When AuFrS [Cmcm] is calculated with HISS, the calculated band gap is 2.92 eV.

We ran PBEsol on BeHgMg2Te4 [R3m] and found that its bulk modulus is 41 GPa.